DFT (r2SCAN) predicts that SnTiF6(001) surface (space group P1, No. 1) has a surface formation energy of 0.14 J m⁻².
Meep, on r2SCAN with the gap of HSE06 gives SnBi2S4 (space group R-3m, No. 166) a wire grid polarizer contrast ratio at 365 nm of 48.2 dB and a TM transmittance of the wire-grid polarizer at 365 nm of 59 %.
DFT (r2SCAN) gives ordered SnTe0.25Se1.75 (space group R3m, No. 160) an elastic shear modulus of 22 GPa and a Young's modulus (Y) of 55 GPa.
hybrid DFT (HSE06) gives Al4Ga2O9 (space group P-3c1, No. 165) (temperature: 300) a HSE06 BTE lattice thermal conductivity κL in the best-conducting direction at 300 K of 17.13 W m-1 K-1, an average isotopically pure lattice thermal conductivity at 300 K (BTE, HSE06) of 15.45 W m-1 K-1, a HSE06-BTE ratio of four-phonon to total scattering for heat-conducting modes at T = 300 K of 3.4 %, a κ-weighted median phonon MFP (HSE06, BTE, 300 K) of 81.4 nm, a HSE06 lattice thermal conductivity in the a direction at 300 K from the phonon BTE of 14.38 W m-1 K-1 and a κ_lat along the b axis at 300 K from the phonon Boltzmann equation in HSE06 of 14.38 W m-1 K-1.
r2SCAN+rVV10 predicts that a (031)-oriented surface of digallium pentatelluride (Ga2Te5) (space group Pnnm, No. 58) (remark: perhaps lowered by a distortion) has a surface formation energy of 0.37 J m⁻².
r2SCAN+rVV10 predicts that Bi4SeS2 (space group R-3m, No. 166) has a magnetic moment per atom of 0.00 μ_B/atom.
DFT (r2SCAN) predicts that SnLa2Te (space group P4/mmm, No. 123) has a B0 of 53 GPa.
r2SCAN+rVV10 predicts that Sn2Cs2Te5(010) surface (space group C2/c, No. 15) has a surface formation energy of 0.18 J m⁻².